Simulation summary

compound, system, method, z − z_bulk (z along the outward normal of the vicinal surface) [angstrom], mean signed deviation of bond lengths from their bulk values [%]
Al3Sc (scandium trialuminide), "{100}-microfaceted close-packed step (A step) on the (111) surface, L12 structure, unreconstructed, one layer high, from the vicinal (223) surface with terraces 11.6 Å wide, lowest-energy edge termination in PBEsol at midway chemical potentials, whose least coordinated atom is Sc with 7 neighbours, with 0.33 more Sc atoms per period than the crystal and its terraces would have, for the Al atom with 7 neighbours within 3.46 Å", DFT (PBEsol), 0.00, -1.6